Calculated properties

formula & symmetry & theory & remark & E$_{form}$ [eV/atom] \\
\hline
SnBiSe$_{3}$ & R$\bar{3}$, rhombohedral & r2SCAN+D3(BJ) & - & -0.37 \\
Ta4SnC2As & P-6m2 & PET-MAD-S 1.6 (machine-learned potential) & - & -0.58 \\
GeSi$_{5}$ & Pmn2$_{1}$, orthorhombic & PBEsol & - & 0.01 \\
YPdBC & P4/nmm, tetragonal & PET-MAD-S 1.6 (machine-learned potential) & - & -0.65 \\
RbLiTeCl$_{6}$ & P312, trigonal & r2SCAN+SOC & doubtful: it includes the strain energy of another functional's geometry & -1.38 \\
Hf$_{3}$Cu$_{2}$Al$_{7}$ & R$\bar{3}$m, rhombohedral & HSE06 & doubtful: it includes the strain energy of another functional's geometry & -0.38 \\
ZrSnPtS$_{6}$ & Cm, monoclinic & r2SCAN+rVV10 & - & -0.95 \\
Mg$_{3}$Y$_{3}$Pd$_{2}$Au & P$\bar{6}$2m, hexagonal & r2SCAN-L & doubtful: it includes the strain energy of another functional's geometry & -0.66 \\